* KNbWO6 (space group Pnma): r²SCAN ρ_calc 4.86 g/cm³, energy relative to the most stable decomposition products 8 meV/atom, cohesive energy per atom 6.18 eV/atom
* CuTaO3 (space group R-3c): r²SCAN ρ_calc 8.83 g/cm³, energy relative to the most stable decomposition products 82 meV/atom, cohesive energy per atom 6.31 eV/atom
* NaMg4AlP4 (space group C2/m), no spin: r²SCAN ρ_calc 2.27 g/cm³, cohesive energy per atom 3.29 eV/atom
* Th2CN (space group P4/mmm): r²SCAN ρ_calc 11.06 g/cm³, energy relative to the most stable decomposition products 8 meV/atom, cohesive energy per atom 7.17 eV/atom, DOS at the Fermi level 0.41 per eV per atom
* C54-titanium disilicide: r²SCAN ρ_calc 4.12 g/cm³, energy relative to the most stable decomposition products 23 meV/atom, cohesive energy per atom 5.20 eV/atom, DOS at the Fermi level 0.35 per eV per atom [measured: density 4.07 g/cm³]
* ThCoP (space group P-6m2): r²SCAN ρ_calc 9.87 g/cm³, energy relative to the most stable decomposition products 96 meV/atom, cohesive energy per atom 5.75 eV/atom, DOS at the Fermi level 0.66 per eV per atom
* Ba2HgSbO6 (space group R-3): r²SCAN ρ_calc 7.71 g/cm³, energy relative to the most stable decomposition products 72 meV/atom, cohesive energy per atom 4.30 eV/atom, DOS at the Fermi level 0.32 per eV per atom
* LiRuIn2 (space group Fm-3m): r²SCAN ρ_calc 8.30 g/cm³, energy relative to the most stable decomposition products 54 meV/atom, cohesive energy per atom 3.38 eV/atom, DOS at the Fermi level 0.49 per eV per atom
* TiMoS5 (space group Pmn21): rev-vdW-DF2 ρ_calc 3.85 g/cm³
* Sr(ClO2)2 (strontium chlorite) (space group Amm2): r²SCAN ρ_calc 3.15 g/cm³, energy relative to the most stable decomposition products 460 meV/atom, cohesive energy per atom 3.03 eV/atom [measured: Sr(ClO2)2 (phase not stated): density 3.23 g/cm³ (298 K)]
* Ag2MnZrS4 (space group Pm): r2SCAN+rVV10 ρ_calc 4.98 g/cm³, energy relative to the most stable decomposition products 27 meV/atom, cohesive energy per atom 4.48 eV/atom
* orthorhombic barium bromide (space group Pnma): r²SCAN ρ_calc 4.76 g/cm³, cohesive energy per atom 4.11 eV/atom [measured: density 4781 kg/m³ (297 K), cohesive energy 275.8 kcal/mol, or 3.987 eV per atom]
* Ca2ZnGa2Si (space group P-6m2): r²SCAN ρ_calc 3.95 g/cm³, energy relative to the most stable decomposition products 21 meV/atom, cohesive energy per atom 3.21 eV/atom, DOS at the Fermi level 0.31 per eV per atom
* MgVO2 (space group P4/mmm): r2SCAN+U ρ_calc 4.56 g/cm³, energy relative to the most stable decomposition products 19 meV/atom
* Pt4B (space group Pmma): r²SCAN ρ_calc 18.15 g/cm³, energy relative to the most stable decomposition products 17 meV/atom, cohesive energy per atom 5.96 eV/atom, DOS at the Fermi level 0.56 per eV per atom
* Ti3Te (space group Pm-3m): r²SCAN ρ_calc 6.38 g/cm³, DOS at the Fermi level 0.962 per eV per atom